DFT results

We ran r2SCAN on a dilute Pd solute in L12 Cu3Al [Pm-3m] (remark: it replaces Cu) and found that its solution energy referenced to the solute chemical potential at saturation is 0.44 eV and its relaxation volume ΔV_rel is 3.8 Å³ per solute atom.

When the dilute limit of S doping in iron monoaluminide [P4/mmm, tetragonal] is calculated with r2SCAN (remark: it replaces Fe), the solution energy referenced to the solute chemical potential at saturation is 3.17 eV and the relaxation volume ΔV_rel is 5.5 Å³ per solute atom.

We ran r2SCAN on the dilute limit of Ta doping in intermetallic Sr11Ga4Sn3 [Fm-3m, cubic] (remark: it replaces Sr) and found that its solution energy referenced to the solute chemical potential at saturation is 2.55 eV, its relaxation volume ΔV_rel is -36.9 Å³ per solute atom and its impurity moment μ_imp is 3.2 μB.

When the dilute limit of P doping in hexagonal niobium disilicide is calculated with r2SCAN (remark: it replaces Si), the solution energy referenced to the solute chemical potential at saturation is 0.46 eV and the relaxation volume ΔV_rel is -1.3 Å³ per solute atom.

When a dilute Cu solute in Re3As7 [Im-3m] is calculated with r2SCAN (remark: it replaces As), the solution energy referenced to the solute chemical potential at saturation is -1.08 eV and the relaxation volume ΔV_rel is -8.0 Å³ per solute atom.

We ran r2SCAN on the dilute limit of Mo doping in CaF2-type cobalt disilicide (remark: it replaces Si) and found that its solution energy referenced to the solute chemical potential at saturation is 1.40 eV and its relaxation volume ΔV_rel is 6.0 Å³ per solute atom.

When the dilute limit of La doping in intermetallic Nb5GaSn2 [I4/mcm, tetragonal] is calculated with r2SCAN (remark: it replaces Nb), the solution energy referenced to the solute chemical potential at saturation is 3.10 eV and the relaxation volume ΔV_rel is 17.4 Å³ per solute atom.

We ran r2SCAN on the dilute limit of Ta doping in Nb4AlC3 MAX phase (remark: it replaces Nb) and found that its solution energy referenced to the solute chemical potential at saturation is -0.02 eV and its relaxation volume ΔV_rel is -0.3 Å³ per solute atom.

When the dilute limit of Mn doping in intermetallic Cu3Sn [P6_3/mmc, hexagonal] is calculated with r2SCAN (remark: it replaces Cu), the solution energy referenced to the solute chemical potential at saturation is 0.28 eV, the relaxation volume ΔV_rel is 3.6 Å³ per solute atom and the impurity moment μ_imp is 3.8 μB.

When the dilute limit of Ag doping in δ-AuSn [P6_3/mmc, hexagonal] is calculated with r2SCAN (remark: it replaces Sn), the solution energy referenced to the solute chemical potential at saturation is 0.17 eV and the relaxation volume ΔV_rel is -7.4 Å³ per solute atom.

When the dilute limit of Cu doping in Nb3B3C [Cmcm, orthorhombic] is calculated with r2SCAN (remark: it replaces B), the solution energy referenced to the solute chemical potential at saturation is 1.45 eV and the relaxation volume ΔV_rel is 8.2 Å³ per solute atom.

We ran r2SCAN on a dilute substitutional Hf impurity at the Mn site in ζ-dimanganese nitride and found that its solution energy referenced to the solute chemical potential at saturation is 1.47 eV and its relaxation volume ΔV_rel is 5.9 Å³ per solute atom.

When the dilute limit of Sb doping in iridium silicide Ir3Si4 [Pnma, orthorhombic] is calculated with r2SCAN (remark: it replaces Si), the solution energy referenced to the solute chemical potential at saturation is 1.36 eV and the relaxation volume ΔV_rel is 9.6 Å³ per solute atom.

We ran r2SCAN on the dilute limit of Zn doping in intermetallic MnCu7 [Fm-3m, cubic] (remark: it replaces Mn) and found that its solution energy referenced to the solute chemical potential at saturation is -0.30 eV and its relaxation volume ΔV_rel is -1.9 Å³ per solute atom.

When a dilute Co solute in AlTiN2 [P4/mmm] is calculated with r2SCAN (remark: it replaces Al), the solution energy referenced to the solute chemical potential at saturation is -1.40 eV, the relaxation volume ΔV_rel is 1.2 Å³ per solute atom and the impurity moment μ_imp is 2.0 μB.

We ran r2SCAN on a dilute Te solute in FeIr3 [Pm-3m] (remark: it replaces Ir) and found that its solution energy referenced to the solute chemical potential at saturation is 1.84 eV and its relaxation volume ΔV_rel is 7.5 Å³ per solute atom.

When the dilute limit of Cu doping in niobium boride Nb3B4 [Immm, orthorhombic] is calculated with r2SCAN (remark: it replaces B), the solution energy referenced to the solute chemical potential at saturation is 1.33 eV and the relaxation volume ΔV_rel is 7.5 Å³ per solute atom.

When the dilute limit of Fe doping in intermetallic Mn3Al10 [P6_3/mmc, hexagonal] is calculated with r2SCAN (remark: it replaces Mn), the solution energy referenced to the solute chemical potential at saturation is 0.03 eV, the relaxation volume ΔV_rel is -2.4 Å³ per solute atom and the impurity moment μ_imp is 2.0 μB.

We ran r2SCAN on a dilute Ca solute in epsilon-Ag3Sn [Pmmn] (remark: it replaces Ag) and found that its solution energy referenced to the solute chemical potential at saturation is 0.84 eV and its relaxation volume ΔV_rel is 13.3 Å³ per solute atom.

When the dilute limit of Sn doping in niobium ruthenium phosphide NbRuP [Pnma, orthorhombic] is calculated with r2SCAN (remark: it replaces P), the solution energy referenced to the solute chemical potential at saturation is 1.64 eV and the relaxation volume ΔV_rel is 11.8 Å³ per solute atom.

When a dilute Au solute in C54 TiSi2 [Fddd] is calculated with r2SCAN (remark: it replaces Ti), the solution energy referenced to the solute chemical potential at saturation is 1.53 eV and the relaxation volume ΔV_rel is 3.5 Å³ per solute atom.

We ran r2SCAN on a dilute Si solute in Cu3AsS4 [P-43m] (remark: it replaces As) and found that its solution energy referenced to the solute chemical potential at saturation is -0.21 eV and its relaxation volume ΔV_rel is -7.1 Å³ per solute atom.

We ran r2SCAN on a dilute substitutional O impurity at the C site in Ti2AlC MAX phase [P6_3/mmc, hexagonal] and found that its solution energy referenced to the solute chemical potential at saturation is -0.14 eV and its relaxation volume ΔV_rel is -5.1 Å³ per solute atom.

When a dilute Si solute in Cu9Ga4 [P-43m] is calculated with r2SCAN (remark: it replaces Cu), the solution energy referenced to the solute chemical potential at saturation is -0.13 eV and the relaxation volume ΔV_rel is 1.1 Å³ per solute atom.

When the dilute limit of Ba doping in trinickel silicide [Pm-3m, cubic] is calculated with r2SCAN (remark: it replaces Si), the solution energy referenced to the solute chemical potential at saturation is 4.76 eV and the relaxation volume ΔV_rel is 18.1 Å³ per solute atom.

When the dilute limit of Nb doping in intermetallic YPd5Al2 [I4/mmm, tetragonal] is calculated with r2SCAN (remark: it replaces Y), the solution energy referenced to the solute chemical potential at saturation is 0.29 eV and the relaxation volume ΔV_rel is -8.2 Å³ per solute atom.

We ran r2SCAN on the dilute limit of Se doping in strontium nickel phosphide SrNi2P2 [I4/mmm, tetragonal] (remark: it replaces P) and found that its solution energy referenced to the solute chemical potential at saturation is 2.22 eV and its relaxation volume ΔV_rel is 4.5 Å³ per solute atom.

When the dilute limit of Rh doping in intermetallic SrCuSn2 [Cmcm, orthorhombic] is calculated with r2SCAN (remark: it replaces Cu), the solution energy referenced to the solute chemical potential at saturation is 0.05 eV and the relaxation volume ΔV_rel is 0.4 Å³ per solute atom.

We ran r2SCAN on the dilute limit of Co doping in titanium aluminum nitride Ti3AlN [Pm-3m, cubic] (remark: it replaces Al) and found that its solution energy referenced to the solute chemical potential at saturation is 0.37 eV, its relaxation volume ΔV_rel is -3.5 Å³ per solute atom and its impurity moment μ_imp is 1.8 μB.

When the dilute limit of Sn doping in hafnium tritelluride [P2_1/m, monoclinic] is calculated with r²SCAN+rVV10 (remark: it replaces Hf), the solution energy referenced to the solute chemical potential at saturation is 1.03 eV and the relaxation volume ΔV_rel is 13.8 Å³ per solute atom.

We ran r2SCAN on the dilute limit of Sb doping in thorium ruthenium silicide ThRu2Si2 [I4/mmm, tetragonal] (remark: it replaces Si) and found that its solution energy referenced to the solute chemical potential at saturation is 0.39 eV and its relaxation volume ΔV_rel is 8.9 Å³ per solute atom.

We ran r2SCAN on the dilute limit of Al doping in rock-salt yttrium arsenide [Fm-3m, cubic] (remark: it replaces Y) and found that its solution energy referenced to the solute chemical potential at saturation is 1.72 eV and its relaxation volume ΔV_rel is -10.6 Å³ per solute atom.